Computed values

Formula & Symmetry & Case & Functional & Remark & Mean electron mass [electron masses] \\
\hline
Li$_{8}$Ca$_{2}$As$_{3}$P & Pm, no. 6 & - & PBEsol & doubtful & 0.39 \\
scandium selenide (ScSe$_{2}$) & P$\bar{1}$, no. 2 & isolated sheet, thickness of 2 layers & SCAN+rVV10 & doubtful & 0.89 \\
Hf5S6Se4 & C2/m & sheet, 2 layers & HSE06+D3(BJ) & doubtful & 0.44 \\
Na3BrI2 & I4/mmm & - & WC & - & 0.34 \\